Computed values

compound & symmetry & functional & result \\
\hline
C4H18B2P2 & P21/c & r²SCAN+rVV10 & average QTAIM charge of C -0.71 e; average QTAIM charge of H -0.15 e; average QTAIM charge of B 1.72 e; average QTAIM charge of P 1.08 e \\
Mg4Pd2CuAu & R-3m, #166 & r2SCAN & ε_2^inter(3 eV) 5.9; ε_2^inter(5 eV) 2.9 \\
AsP & P21/m, #11 & r²SCAN+rVV10 & real part of the dielectric function at 633 nm 14; Im(ε) at 633 nm 2.5 \\
PrAuSb2 & P4/nmm, #129 & r²SCAN+rVV10 & C11 129 GPa; C12 55.9 GPa; C13 58.9 GPa; C33 97.7 GPa; C44 32.0 GPa; C66 47.6 GPa \\